| Crystal | Space group | System | Functional | Result | experiment |
|---|---|---|---|---|---|
| SrCd₄Mg | P4/mmm | - | r2SCAN meta-GGA | density of states within about 0.2 eV of the Fermi level 0.369 states/eV per atom | - |
| NbNiSi | Imm2 | - | BEEF-vdW | density of states within about 0.2 eV of the Fermi level 0.512 states/eV per atom; energy relative to the Pnma structure 81.98 meV/atom | - |
| RuFe3Zn4 | P4/mmm | on the lattice of RuFe3Al4 | vdW-DF2 | density of states within about 0.2 eV of the Fermi level 0.988 states/eV per atom; spin polarisation near the Fermi level -56.65 %; largest spin moment on one atom 2.177 μB | - |
| indium arsenide | Fm3̄m | fixed InSb cell | GGA-PBEsol | density of states within about 0.2 eV of the Fermi level 0.738 states/eV per atom; mean Fermi velocity 7.531 10⁵ m/s | - |
| Ti₂Ni₇ | C2/m | - | r2SCAN meta-GGA | density of states within about 0.2 eV of the Fermi level 0.926 states/eV per atom | - |
| L21 Co₂MnGa | - | - | optB88-vdW+SOC | density of states within about 0.2 eV of the Fermi level 0.545 states/eV per atom; largest spin moment on one atom 2.632 μB; largest orbital moment on one atom, in size 0.018 μB | ordered moment = 3 μB (L21, for Mn) |
| MnCoB₂ | Pmc2₁ | external pressure of 4 GPa | r2SCAN meta-GGA | density of states within about 0.2 eV of the Fermi level 0.391 states/eV per atom; spin polarisation near the Fermi level -51.41 %; largest spin moment on one atom 2.210 μB; orbital moment of the most magnetic element 0.013 μB | - |
| YLuPt₂In₄ | Amm2 | - | HSE06 hybrid DFT | density of states within about 0.2 eV of the Fermi level 0.282 states/eV per atom | - |